Computed values

WSeTe (space group Pnma) by r2SCAN+rVV10 (remark: doubtful: it includes the strain energy of another functional's geometry) -> relative energy E_rel (reference: Pnnm ordering) 4.831 meV/atom